Simulation summary

- CaCuGe₂ (space group Cmcm, no. 63): r2SCAN resistivity times mean free path along worst axis 74.4 ×10⁻¹⁶ Ω m²
- RbKHg₂BiSb (space group P3m1, no. 156): r2SCAN+rVV10 theoretical band gap 0.0 eV
- Rb₃Ce₂AcS₆ (space group C2/m, no. 12): r2SCAN+rVV10 nearest neighbours (Ce–S) 2.89 Å, nearest neighbours (Ac–S) 2.99 Å, nearest neighbours (Rb–S) 3.31 Å
- Li2TaNbRu2Ge2 (space group P-4m2): r2SCAN+SOC valence spin splitting 0.00 meV, valence spin splitting coefficient α 0.06 eV Å, conduction spin splitting 0.00 meV
- In₂W₃O₁₂ (space group Pbcn, no. 60): r2SCAN shifted to the HSE06 gap onset of direct absorption at 1 per μm 6.25 eV, theoretical onset above band gap 0.10 eV, onset of direct absorption at 10 per μm 6.53 eV, direct absorption at 589 nm 0.00 per μm, efficiency of an ideal solar cell 0.5 μm thick by direct absorption 0.0 %
- C7H10I2N2OSe (space group P-1): r2SCAN+rVV10 mean Bader basin volume (C) 8.6 Å³, mean Bader basin volume (H) 6.0 Å³, mean Bader basin volume (O) 20.0 Å³, mean Bader basin volume (N) 13.1 Å³, mean Bader basin volume (Se) 34.6 Å³, mean Bader basin volume (I) 47.1 Å³
- RbLi₆TaO₆ (space group R3̄m, no. 166): r2SCAN bulk modulus 102 GPa
- Ta₂Mn (space group Cmcm, no. 63): r2SCAN reflectance (450 nm) 60 %, reflectance (550 nm) 60 %, reflectance (633 nm) 60 %, reflectance (650 nm) 60 %